Compound	Case	Functional	Remark	net Sc atom uptake per ALD cycle at 100 °C [atoms/nm²]
thermal ALD of ScSi on Sc/Si-terminated ScSi(010) (axes c < a < b) from Sc(MeCp)3, then SiH3CH3	doses: 10 Pa for 2 s then 100 Pa for 10 s, with 5 s purges	a mean-field microkinetic model on RPBE//rev-vdW-DF2 (worse than guessing on published processes)	this model missed its lab check; the model has no silicide that is richer in Si; growth from the precursor alone may be false; the precursor already loosens a ligand as it lands; the model has no sink for the precursor's carbon, so any that stays limits growth; no growth of ScSi, with solid SiC favoured; that may be false, as this functional puts deposition too far uphill	0.00